DFT results

1. amorphous InGaZnO4 of low density (5.24 g/cm³), 9 non-hydroxyl O atoms (those within 4 Å of the defect) at interstitial H (charge -1; as a hydroxyl; nearest metals Zn at 2.5 Å, Zn at 2.6 Å, In at 2.8 Å, Ga at 2.9 Å and Zn at 3.1 Å): r²SCAN (remark: not checked against measurements; a learned potential made the glass; the structure isn't a minimum in HSE06; metals trap two of the electrons, and in HSE06 such forms are almost never as stable as charge +1; without the cell's charged background, about 0.2 eV higher per unit of positive charge) average initial-state O 1s BE shift vs. the same atoms in the defect-free cell -0.11 eV